compound & symmetry & method & result \\
\hline
triclinic C$_6$H$_{16}$Cu$_2$N$_2$O$_{12}$ & P-1, triclinic & r2SCAN+rVV10 shifted to the HSE06 gap & refractive index extrapolated to infinite wavelength 1.62; ε$_{inf}$ 2.64; n(589 nm) 1.65; Δn(λ → ∞) 0.296; birefringence at 589 nm 0.332; Abbe number V$_d$ 33 \\
rhombohedral Ag$_2$TeBr$_6$ & R-3, rhombohedral & r2SCAN+rVV10 & electron DOS mass m$_{de}$ 7.3 m0; effective DOS N$_c$ (T = 300 K) 4.9e+20 cm^-3; energy separation between the two lowest conduction bands 0.03 eV; effective mass of holes 2.6 m0; hole DOS mass m$_{dh}$ 8.3 m0; effective density of states in the valence band at 300 K 6e+20 cm^-3 \\